Simulation summary

[HSE06 on r2SCAN+rVV10 geometries] polar orthorhombic (Pca21) ZrO2 with Ce on 12.5% of the cation sites, with the dopants filling adjacent cation planes in turn, normal to the polar phase's c axis, stress-free, Zr28Ce4O64 cell, uniform polarization reversal with oxygen crossing the cation planes, through Pbcm (remark: not checked against measurements): ferroelectric switching barrier = 164.5 meV per formula unit
[DFT (r2SCAN)] w-AlN:Sc with Sc at 50% of cation sites, (0001) layer, +1% biaxial strain, one quasi-random Al24Sc24N48 structure, lowest polarization-inversion path found with no constraint on the path, 48 formula units (remark: not checked against measurements): ferroelectric switching barrier = 30.9 meV per formula unit
[DFT (LDA)] polar orthorhombic (Pca21) ZrO2 with Gd on 6.25% of the cation sites and compensating vacancies on 1.56% of the O sites, (001) film at -1% biaxial strain, one quasi-random Zr30Gd2O63 cell, uniform polarization reversal with the polar and spacer layers swapping roles (remark: not checked against measurements): ferroelectric switching barrier = 19.6 meV per formula unit, energy of the switched state relative to the initial state, with the dopant sites unchanged = 12.7 meV per formula unit, half the switched polarization along c = 50.0 μC/cm²
[DFT (PBEsol)] polar orthorhombic Hf0.5Zr0.5O2 (space group 29) with cation-site Mg at 3.12% and compensating O vacancies on 1.56% of the O sublattice, (111) layer, -1% biaxial strain, one quasi-random Zr16Hf15MgO63 structure, lowest polarization-inversion path found with no constraint on the path, 32 formula units (remark: not checked against measurements): ferroelectric switching barrier = 26.1 meV per formula unit
[HSE06 on r2SCAN+rVV10 geometries] Mg,O-codoped wurtzite AlN with 2.08% of the cation sites occupied by Mg and 2.08% of the anion sites by O, zero pressure, single Al47MgN47O SQS realization, lowest switching path found with all atoms free to move independently, 48 f.u. (remark: not checked against measurements): ferroelectric switching barrier = 85.9 meV per formula unit
[r2SCAN+rVV10] wz-GaN, stress-free, uniform polarization reversal through the layered hexagonal structure (remark: not checked against measurements): ferroelectric switching barrier = 490.2 meV per formula unit
[DFT (PBEsol)] germanium-doped Hf0.5Zr0.5O2 in the polar Pca2_1 phase, Ge on 6.25% of cation sites, (001) layer, +2% biaxial strain, one quasi-random Hf15Zr15Ge2O64 structure, lowest polarization-inversion path found with no constraint on the path, 32 formula units (remark: not checked against measurements; the path passes a structure below both polar states; its saddle is one of uniform reversal): ferroelectric switching barrier = 0.3 meV per formula unit
[r2SCAN+rVV10] w-AlN:Sc with Sc at 8.33% of cation sites, (0001)-oriented film at +2% epitaxial strain, biaxial, one Al44Sc4N48 special quasirandom structure, uniform switching through the hexagonal layered (h-BN-type) phase (remark: not checked against measurements): ferroelectric switching barrier = 234.2 meV per formula unit, energy of the switched state relative to the initial state, with the dopant sites unchanged = 0.0 meV per formula unit
[DFT (PBEsol)] titanium-doped ZrO2 in the polar Pca2_1 phase, Ti on 6.25% of cation sites, (111) layer under equibiaxial strain of +1%, one Zr30Ti2O64 special quasi-random cell, domain-wall-free switching through Pbcm with oxygen displaced across the cation layers (remark: not checked against measurements): ferroelectric switching barrier = 134.8 meV per formula unit, energy of the switched state relative to the initial state, with the dopant sites unchanged = 2.2 meV per formula unit, half the switched polarization along c = 70.4 μC/cm²
[HSE06 on r2SCAN+rVV10 geometries] polar orthorhombic (Pca21) HfO2 with Sc on 12.5% of the cation sites and F on 6.25% of the anion sites, stress-free, one quasi-random Hf28Sc4O60F4 cell, uniform polarization reversal through the tetragonal structure (remark: not checked against measurements; the tetragonal structure is distorted): ferroelectric switching barrier = 80.6 meV per formula unit
[DFT (PBEsol)] w-GaN:B with B at 16.7% of cation sites, (0001)-oriented film at +1% epitaxial strain, biaxial, one Ga40B8N48 special quasirandom structure, uniform switching through the hexagonal layered (h-BN-type) phase (remark: not checked against measurements): ferroelectric switching barrier = 389.4 meV per formula unit, energy of the switched state relative to the initial state, with the dopant sites unchanged = 2.5 meV per formula unit
[HSE06 on r2SCAN+rVV10 geometries] polar orthorhombic (Pca21) Hf0.5Zr0.5O2 with Gd on 6.25% of the cation sites and compensating vacancies on 1.56% of the O sites, (111) film at -1% biaxial strain, one quasi-random Hf15Zr15Gd2O63 cell, uniform polarization reversal with the polar and spacer layers swapping roles (remark: not checked against measurements): ferroelectric switching barrier = 45.7 meV per formula unit
[DFT (PBEsol)] wurtzite Al0.75Sc0.25N with Si on 12.5% of the cation sites and compensating vacancies on 4.17% of the cation sites, stress-free, one quasi-random Al28Sc12Si6N48 cell, uniform polarization reversal through the layered hexagonal structure (remark: not checked against measurements): ferroelectric switching barrier = 142.7 meV per formula unit, energy of the switched state relative to the initial state, with the dopant sites unchanged = 24.4 meV per formula unit, half the switched polarization along c = 113.5 μC/cm²
[r2SCAN+rVV10] polar orthorhombic (Pca21) Hf0.5Zr0.5O2 with La on 6.25% of the cation sites and compensating vacancies on 1.56% of the O sites, (001) film at +1% biaxial strain, one quasi-random Hf15Zr15La2O63 cell, lowest unconstrained path found for polarization reversal in 32 formula units (remark: not checked against measurements): ferroelectric switching barrier = 23.9 meV per formula unit
[r2SCAN+rVV10] AlN (wurtzite), Mg content 8.33% and Ta content 4.17% of cation sites, zero pressure, single Al42Mg4Ta2N48 SQS realization, lowest switching path found with all atoms free to move independently, 48 f.u. (remark: not checked against measurements): ferroelectric switching barrier = 83.4 meV per formula unit
[DFT (PBEsol)] w-Al0.75Sc0.25N:La with La at 2.08% of cation sites, fully relaxed, one Al35Sc12LaN48 SQS, uniform switching through the layered hexagonal (P6_3/mmc) structure (remark: not checked against measurements): ferroelectric switching barrier = 106.2 meV per formula unit, energy of the switched state relative to the initial state, with the dopant sites unchanged = 11.0 meV per formula unit, half the switched polarization along c = 115.3 μC/cm²
[DFT (PBEsol)] o-ZrO2:Ge (Pca2₁, 6.25% of cations) with the dopants filling successive neighbouring cation planes stacked along [010], Zr30Ge2O64 cell relaxed to zero stress, P reversal in 32 f.u., lowest-energy path obtained with no constraints imposed (remark: not checked against measurements; the path passes a structure below both polar states): ferroelectric switching barrier = 1.1 meV per formula unit
[DFT (PBEsol)] Zn,O-codoped wurtzite GaN with 4.17% of the cation sites occupied by Zn and 4.17% of the anion sites by O, zero pressure, single Ga46Zn2N46O2 SQS realization, lowest switching path found with all atoms free to move independently, 48 f.u. (remark: not checked against measurements): ferroelectric switching barrier = 110.3 meV per formula unit
[DFT (PBEsol)] titanium-doped HfO2 in the polar Pca2_1 phase, Ti on 6.25% of cation sites, (001) layer under equibiaxial strain of -2%, one Hf30Ti2O64 special quasi-random cell, domain-wall-free switching through Pbcm with oxygen displaced across the cation layers (remark: not checked against measurements): ferroelectric switching barrier = 130.1 meV per formula unit, energy of the switched state relative to the initial state, with the dopant sites unchanged = 0.1 meV per formula unit, half the switched polarization along c = 66.3 μC/cm²
[HSE06 on r2SCAN+rVV10 geometries] orthorhombic Pca2₁ ZrO2, (111)-oriented film under 0% epitaxial (biaxial) strain, coherent switching in which polar and spacer layers interchange (remark: not checked against measurements): ferroelectric switching barrier = 41.2 meV per formula unit
[r2SCAN+rVV10] w-GaN:Sc with Sc at 45.8% of cation sites, fully relaxed, one Ga26Sc22N48 SQS, uniform switching through the layered hexagonal (P6_3/mmc) structure (remark: not checked against measurements): ferroelectric switching barrier = 107.5 meV per formula unit, energy of the switched state relative to the initial state, with the dopant sites unchanged = -1.8 meV per formula unit
[DFT (PBEsol)] wurtzite GaN with Gd on 16.7% of the cation sites, (0001) film at 0% biaxial strain, one quasi-random Ga40Gd8N48 cell, uniform polarization reversal through the layered hexagonal structure (remark: not checked against measurements): ferroelectric switching barrier = 432.4 meV per formula unit, energy of the switched state relative to the initial state, with the dopant sites unchanged = 3.7 meV per formula unit
[HSE06 on r2SCAN+rVV10 geometries] w-GaN:Sc with Sc at 50% of cation sites, (0001) layer, 0% biaxial strain, one quasi-random Ga24Sc24N48 structure, lowest polarization-inversion path found with no constraint on the path, 48 formula units (remark: not checked against measurements): ferroelectric switching barrier = 63.2 meV per formula unit
[DFT (LDA)] ZrO2 (polar orthorhombic, No. 29) doped with Lu and Nb on 3.12% and 3.12% of the cation sites respectively, cell relaxed to zero stress, single Zr30LuNbO64 SQS, all units switched together through Pbcm, oxygen penetrating the cation planes (remark: not checked against measurements): ferroelectric switching barrier = 130.7 meV per formula unit, energy of the switched state relative to the initial state, with the dopant sites unchanged = 0.1 meV per formula unit, half the switched polarization along c = 66.1 μC/cm²